Formula	System	Functional	Remark	Result
clean Cu(111) compared with amorphous Al2O3 with an OH density of 7.2 nm⁻²	initial uptake of HfCl4 with no inhibitor, precursor partial pressure 10 Pa	transition-state theory on r²SCAN+rVV10 (no better than guessing on published processes)	this method missed its lab check on sticking probabilities; first steps on ideal surfaces, not a film's selectivity; one patch of a glass that a learned potential made; the limits are for a further step that takes 1 s or no time; the slab has a lower form; this approach missed its lab check on selectivity; uptake on Al2O3 may be too high	minimum log10 ratio of the uptake rate on Cu(111) to that on Al2O3 at 150 °C -3.0; minimum log10 ratio of the uptake rate on Cu(111) to that on Al2O3 at 250 °C -5.5; minimum log10 ratio of the uptake rate on Cu(111) to that on Al2O3 at 350 °C -7.2; log10(uptake rate on Cu(111) / uptake rate on Al2O3) at 150 °C, upper limit 0.0; log10(uptake rate on Cu(111) / uptake rate on Al2O3) at 250 °C, upper limit 0.0; log10(uptake rate on Cu(111) / uptake rate on Al2O3) at 350 °C, upper limit 0.0
the aqueous conversion of [Al(C6H8N3O2)(H2O)3]²⁺ (octahedral, singlet, ligand bound by 1 amine N, 1 carboxyl O and 1 ring N, protonated at ring N) to [Al(C6H10N3O2)(OH)2(H2O)3]²⁺ (octahedral, singlet, ligand bound by 1 carboxyl O, protonated at amine N and ring N ×2)	balanced by liquid water; ligand, in any protonation state: L-histidinate	ωB97M-V/SMD//B3LYP-D4 with 12 explicit outer waters and a learned potential's vibrations	not checked against measurements; unsure by about 10 kJ/mol	standard-state Gibbs free energy change (25 °C) 30.0 kJ/mol
(2×1)-reconstructed Si0.5Ge0.5(100) with each dimer atom capped by one Cl	reaction Cl* + B2H6 → H* + B2H5Cl, 1.22 nm² surface unit cell	HSE06-D3(BJ)//r²SCAN+rVV10	r2SCAN+rVV10 missed its lab check on barriers; a lower path may exist; one random arrangement of the alloy	energy barrier with respect to the adsorbed state 1.71 eV; transition-state energy relative to the separated reactants 1.50 eV
(-111) surface of β-ZrF4	ligand transfer F* + SiCl4 → Cl* + SiFCl3, which hands Cl to a top Zr atom (originally bonded to 6 F), surface unit cell of 1.80 nm²	transition-state theory on r²SCAN+rVV10	this method missed its lab check on barriers	log10 of the pseudo-first-order rate constant in s⁻¹ per free site, from the gas at 1 Torr and 150 °C -5.5; log10 of the pseudo-first-order rate constant in s⁻¹ per free site, from the gas at 1 Torr and 250 °C -4.4; log10 of the pseudo-first-order rate constant in s⁻¹ per free site, from the gas at 1 Torr and 350 °C -3.6; base-10 logarithm of the forward rate constant in s⁻¹ at 150 °C, with the adsorbed state as the initial state -0.3; base-10 logarithm of the forward rate constant in s⁻¹ at 250 °C, with the adsorbed state as the initial state 1.9; base-10 logarithm of the forward rate constant in s⁻¹ at 350 °C, with the adsorbed state as the initial state 3.4
surface reaction NH3* + F* ⟶ NH2* + HF* on the Rh(111) slab	-	r²SCAN+rVV10//rev-vdW-DF2	the same calculation in rev-vdW-DF2 missed its lab check; a lower minimum lies just before the saddle; the slab's lower magnetic state isn't used	energy barrier measured from the isolated adsorbed reactants 0.77 eV
diamond cubic elemental silicon	O_i-Pt_Si complex, charge -1, spin 1/2, about Cs symmetry, nucleus: Si with 1 Pt at 2.34 Å and 3 Si at 2.34 to 2.36 Å, 2.34 Å from the atom with the most spin, mean of 2 alike	hybrid DFT (HSE06)	sensitive to the k-mesh	site spin magnetisation (Voronoi-cell integration) 0.152 electrons; s-orbital spin population in the atom's PAW sphere 0.012 electrons; Np↑ − Np↓ in the atom's PAW sphere 0.051 electrons; d-projected spin magnetization within the atom's PAW sphere 0.001 electrons
dissociation of adsorbed Al(CH3)Cl into adsorbed Al(CH3) and Cl on the Al/Ni-terminated NiAl(110) surface	-	harmonic transition-state theory on optB88-vdW//rev-vdW-DF2	the same calculation in rev-vdW-DF2 missed its lab check on barriers; no saddle was found on the path	200 °C forward rate constant, log10(k/s⁻¹) 8.4; 300 °C forward rate constant, log10(k/s⁻¹) 9.3; 400 °C forward rate constant, log10(k/s⁻¹) 10.0
diamond-cubic germanium	O_i-O_i complex, at the measured lattice, charge 0, atom: O with 2 Ge at 1.79 to 1.81 Å, part of the defect	PBEsol ΔSCF on r²SCAN geometries	such values missed their lab check; one k-point can split like atoms by about 0.3 eV	ΔEB(O 1s) relative to O_i (q = 0) 0.20 eV
gas-phase silylation Si(CH3)3(N(CH3)2) + SiH4 → CH3Si(CH3)2SiH3 + HN(CH3)2	-	CCSD(T)//ωB97X-D3(BJ)	not checked against measurements	ΔH_rxn at 298 K 66.3 kJ/mol
gaseous AlMe2(NHMe)	name: dimethyl(methylamido)aluminium	r²SCAN-D4//ωB97X-D3(BJ)	not checked against measurements; the ion is at best metastable	electron affinity (adiabatic) -0.15 eV; anion VDE 0.44 eV
P21/c Hf0.5Zr0.5O2 with 12.5% of the cations replaced by Y, charge-balanced by O vacancies at 3.12% site concentration	0% biaxial strain relative to the polar phase's (001) plane, lowest-energy orientation for this phase, one Hf14Zr14Y4O62 SQS cell	r²SCAN+rVV10	-	mean Born dynamical charge of Y 3.94 e; mean Born dynamical charge of Hf 5.11 e; mean Born dynamical charge of Zr 5.17 e; mean Born dynamical charge of O -2.58 e
amorphous oxide of In and Ga in the atomic ratio 3:1	O atom (neighbours Ga at 1.91 Å (which has 4 O), In at 2.18 Å (5 O), In at 2.29 Å (6 O), In at 2.36 Å (6 O); 3.76 Å from the defect) at an O vacancy (charge +2; the missing O was bonded to 2 In and 2 Ga; nearest metals In at 2.2 Å, Ga at 2.4 Å, In at 2.5 Å, Ga at 2.6 Å and Ga at 3.4 Å), smeared by 1 eV, energy axis anchored to the peak position measured for ZnO	LAK with a full core hole on r²SCAN geometries	not checked against measurements; a learned potential made the glass; includes a lasting rearrangement of the glass	peak absorption cross section at the oxygen K edge (1st peak out of 3) 1.35 Mb; oxygen K-edge photoabsorption cross section at peak 2 of 3 0.71 Mb; O K-edge XAS peak height (absolute cross section, 3rd of 3 peaks) 0.46 Mb